Simulation summary

Crystal; Symmetry; Case; Theory; Remark; Result
TaSn4Se10; P-3m1; neutral Se-site vacancy (site 4 of 5), periodic cell with 45 atoms; HISS; doubtful: the cells may differ in a second way, such as a distortion that only some of them made, so their differences needn't come from the stated change; density of electronic states g(E) within roughly 0.4 eV on either side of the Fermi level 0.040 states/eV per atom
PtNi5Sn2; I4/mmm; Sn-site Pb, 1 in every 8 substituted; r2SCAN+SOC; -; density of electronic states g(E) within roughly 0.4 eV on either side of the Fermi level 0.692 states/eV per atom
GaAlO2; R-3m; -; GGA-PBEsol; -; density of electronic states g(E) within roughly 0.4 eV on either side of the Fermi level 0.050 states/eV per atom
Mg2Sc6C; Fm-3m; C-site B, 1 in every 4 substituted; HSE12s; -; density of electronic states g(E) within roughly 0.4 eV on either side of the Fermi level 0.727 states/eV per atom
hexagonal zirconium monoxide; P-62m; Zr-site Ga (6-fold site), 1 in every 18 substituted; HSEsol; -; density of electronic states g(E) within roughly 0.4 eV on either side of the Fermi level 0.135 states/eV per atom
Sn2Si5C4Ge3; P1; -; HSE06 hybrid DFT; -; density of electronic states g(E) within roughly 0.4 eV on either side of the Fermi level 0.089 states/eV per atom
CrPt5; Amm2; Cr-site Mn, 1 in every 6 substituted; HSE06 hybrid DFT; -; "density of electronic states g(E) within roughly 0.4 eV on either side of the Fermi level 0.721 states/eV per atom; electron spin polarization in an energy window around EF -27.72 %; net spin magnetisation per cell 9.309 μ_B; maximum site-projected spin moment 4.345 μ_B"
Sr2AgGa4Ge3; C222; Ge-site Si (4-fold site), 1 in every 9 substituted; r2SCAN meta-GGA; -; density of electronic states g(E) within roughly 0.4 eV on either side of the Fermi level 0.279 states/eV per atom